When an In atom (bonded to 5 O at 2.09 to 2.27 Å) in amorphous indium-gallium oxide (3:1 In:Ga) (defect-free, melt-quenched sample 1) is calculated with LAK on r2SCAN geometries (remark: such values missed their lab check, which had only other elements; a learned potential made the glass), the ¹¹⁵In quadrupolar coupling constant C_Q is -177 MHz.

When an In atom (bonded to 5 O at 2.05 to 2.18 Å) in amorphous In2O3 (defect-free, quenched sample 3) is calculated with r2SCAN with semicore states (remark: such values missed their lab check, which had only other elements; a learned potential made the glass; the sign means little, as η is near 1), the ¹¹⁵In quadrupolar coupling constant C_Q is 148 MHz.

We ran HSE06 on r2SCAN geometries on an In atom (bonded to 6 O; 3.56 Å from the defect) at an O vacancy holding one H (charge +1; as H on metal; the missing O was bonded to 1 In, 1 Ga and 1 Zn; nearest metals Zn at 1.9 Å, In at 2.1 Å, Ga at 2.7 Å, Zn at 3.4 Å and Zn at 3.4 Å) in a-InGaZnO4 at a low density of 5.53 g/cm³ (remark: such values missed their lab check, which had only other elements; a learned potential made the glass; includes a lasting rearrangement of the glass; the sign means little, as η is near 1) and found that its ¹¹⁵In quadrupolar coupling constant C_Q is -203 MHz.

We ran HSE06 on r2SCAN geometries on an In atom (bonded to 5 O; 2.51 Å from the defect) at interstitial H (charge +1; as a hydroxyl; nearest metals Zn at 2.4 Å, In at 2.5 Å, Zn at 2.6 Å, In at 2.7 Å and Zn at 2.7 Å) in amorphous In-Zn oxide (In:Zn = 1:1) (remark: such values missed their lab check, which had only other elements; a learned potential made the glass; includes a lasting rearrangement of the glass) and found that its ¹¹⁵In quadrupolar coupling constant C_Q is -160 MHz.

When an In atom (bonded to 5 O; to 6 O without the defect; 2.79 Å from the defect) at interstitial H (charge +1; as a hydroxyl; nearest metals Ga at 2.4 Å, In at 2.7 Å, Ga at 2.8 Å, In at 2.8 Å and In at 2.8 Å) in amorphous oxide with a metal composition of In:Ga:Zn = 4:2:3 is calculated with r2SCAN (remark: such values missed their lab check, which had only other elements; a learned potential made the glass), the ¹¹⁵In quadrupolar coupling constant C_Q is -308 MHz and the asymmetry parameter η of the electric field gradient tensor is 0.60.

When an In atom (bonded to 5 O; 3.86 Å from the defect) at interstitial H (charge -1; as H on metal; nearest metals In at 1.9 Å, Zn at 2.0 Å, In at 2.0 Å, Ga at 3.2 Å and In at 3.5 Å) in amorphous oxide with a metal composition of In:Ga:Zn = 4:1:1 is calculated with LAK on r2SCAN geometries (remark: such values missed their lab check, which had only other elements; a learned potential made the glass; usually not the lowest form at this charge), the ¹¹⁵In quadrupolar coupling constant C_Q is 108 MHz.

When an In atom (bonded to 5 O and 1 H; to 5 O without the defect; 1.83 Å from the defect) at interstitial H (charge -1; as H on metal; nearest metals In at 1.8 Å, In at 1.8 Å, In at 3.2 Å, In at 3.3 Å and In at 3.5 Å) in amorphous oxide with a metal composition of In:Ga:Zn = 10:1:1 is calculated with LAK on r2SCAN geometries (remark: such values missed their lab check, which had only other elements; a learned potential made the glass; usually not the lowest form at this charge; includes a lasting rearrangement of the glass), the ¹¹⁵In quadrupolar coupling constant C_Q is -162 MHz.

We ran HSE06 on r2SCAN geometries on an In atom (bonded to 4 O and 1 H; to 5 O without the defect; 1.93 Å from the defect) at interstitial H (charge -1; as H on metal; nearest metals In at 1.9 Å, In at 1.9 Å, In at 2.9 Å, Zn at 3.3 Å and Ga at 3.4 Å) in amorphous oxide with a metal composition of In:Ga:Zn = 2:1:1 (remark: such values missed their lab check, which had only other elements; a learned potential made the glass; usually not the lowest form at this charge) and found that its ¹¹⁵In quadrupolar coupling constant C_Q is 233 MHz.

We ran HSE06 on r2SCAN geometries on an In atom (bonded to 5 O; to 6 O without the defect; 2.58 Å from the defect) at an O vacancy (charge +2; the missing O was bonded to 1 In and 2 Zn; nearest metals Zn at 2.2 Å, In at 2.6 Å, Zn at 2.9 Å, Zn at 3.2 Å and In at 3.2 Å) in amorphous oxide with a metal composition of In:Ga:Zn = 3:1:2 (remark: such values missed their lab check, which had only other elements; a learned potential made the glass; the sign means little, as η is near 1) and found that its ¹¹⁵In quadrupolar coupling constant C_Q is 261 MHz.